Computed values

Formula	System	Method	Remark	Defect level (0/-2) above E_V of a-Si₃N₄ [eV]
near-interface Sb_Si defect on a Si DB site (three N neighbors) in the SiO₂/Si₃N₄ stack	depth in a-Si₃N₄ = 2.0 Å, relative to interface 1	r²SCAN	one site in one model; the glass itself may hold the carrier; the defect moves or rebonds away from this site; the same calculation in HSE06 missed its lab check	3.01